First-principles data

RbLi3GeO4 (P-1, No. 2) was studied in r²SCAN, where its net spin moment equals 0.00 μB/atom. Within r²SCAN, MgSnTeO6 (P312) is found to have a net spin moment of 0.00 μB/atom. RbNaS (P6_3/mmc, No. 194) was studied in r2SCAN+rVV10, where its net spin moment equals 0.00 μB/atom. Within r²SCAN, CoGeSe3 (P4_2/mcm, No. 132) is found to have a net spin moment of 0.00 μB/atom. Within r²SCAN, Ca2(BF4)3Cl (C222_1, No. 20) is found to have a net spin moment of 0.00 μB/atom. rock-salt RbCl (Fm-3m) was studied in GGA-PBE, where its net spin moment equals 0.00 μB/atom. Within r2SCAN+rVV10, CdSb2O6 (P-31m, No. 162) is found to have a net spin moment of 0.00 μB/atom. MgMn2Ni3As3 (Imm2, No. 44) was studied in r²SCAN, where its net spin moment equals 0.84 μB/atom.